Simulation summary

We ran r²SCAN on substitutional B on the C site (BC) (next to 4 Si) in Si2C3 (space group R-3m, #166) (16.7% B) (remark: doubtful) and found that its net spin moment of the cell is 0.272 μB and its largest spin moment on one atom is 0.094 μB.
When substitutional Zr on the Bi site (ZrBi) (site 2 of 2) in a sheet of InBi2SbS2Te4 (1 in 4) is calculated with GGA-PBE (remark: doubtful: the moment doesn't fit the electron count, so bands are partly filled on this k-mesh), the net spin moment of the cell is 0.778 μB and the largest spin moment on one atom is 0.187 μB.
We ran HSEsol on substitutional Ti on the Al site (TiAl) (site 3 of 3) in Al3Tl3Se5Te (space group Cm, #8) (1 in 9) and found that its net spin moment of the cell is 1 μB and its largest spin moment on one atom is 0.831 μB.
We ran LDA on a neutral vacant B site (VB) in r-boron nitride (32-atom cell) (remark: doubtful) and found that its net spin moment of the cell is 3 μB.
We ran LDA on substitutional P on the S site (PS) (site 3 of 7) in ordered SnS1.75Se0.25 (space group P3m1, #156) (1 in 21) and found that its net spin moment of the cell is 1 μB and its largest spin moment on one atom is 0.556 μB.
When a neutral vacant Hf site (VHf) (site 1 of 3) in HfSiC2 (space group P3m1, #156) (36-atom cell) is calculated with SCAN (remark: doubtful: the moment doesn't fit the electron count, so bands are partly filled on this k-mesh), the net spin moment of the cell is 1.75 μB and the largest spin moment on one atom is 0.408 μB.
We ran GGA-PBEsol on Au substituting for Ni (site 1 of 2) in Ni2HfTiO6 (space group R3) (1 in 8) and found that its net spin moment of the cell is 13 μB and its largest spin moment on one atom is 1.521 μB.
We ran GGA-PBEsol on substitutional Sb on the Cd site (SbCd) in defect chalcopyrite cadmium thiogallate (1 in 5) and found that its net spin moment of the cell is 1 μB and its largest spin moment on one atom is 0.222 μB.
When neutral antisite Ga on the As sublattice (GaAs) in zinc-blende gallium(III) arsenide (space group F-43m, #216) (54-atom cell) is calculated with GGA-PBE (remark: doubtful: the moment doesn't fit the electron count, so bands are partly filled on this k-mesh), the net spin moment of the cell is 0.749 μB and the largest spin moment on one atom is 0.074 μB.
We ran GGA-PBE on a neutral vacant Sr site (Va_Sr) in VCrSr2O6 (space group Fm-3m, #225) (40-atom cell) and found that its net spin moment of the cell is 10 μB and its largest spin moment on one atom is 2.122 μB.
We ran GGA-PBEsol on substitutional Zn on the In site (ZnIn) in InScO3 (space group R3c, #161) (1 in 8) and found that its net spin moment of the cell is 0.998 μB and its largest spin moment on one atom is 0.094 μB.
We ran GGA-PBE on a neutral Mg vacancy (site 1 of 4) in MgS (space group P63mc) (48-atom cell) and found that its net spin moment of the cell is 2 μB and its largest spin moment on one atom is 0.443 μB.